Simulation summary

We ran G0W0 with spin-orbit coupling on CsKCO3 (space group P63/mmc) and found that its theoretical energy gap is 7.37 eV.